Compound  Symmetry  Method  G-modulus [GPa]  Young modulus [GPa]  Poisson ratio  Mass per unit volume [g/cm³]  Bulk modulus −V(∂P/∂V) [GPa]  A$_U$  lab value
Li6NBr3  P21/c  r2SCAN  12.7  32.7  0.29  2.77  25.2  1.6  -
Cu2MgSnSe4  Pmn21  r2SCAN  21.8  58.3  0.33  5.06  58.7  0.29  Cu2MgSnSe4 (tetragonal, I-42m): density = 5.197 g/cm³ (polycrystal, calculated from X-ray cell)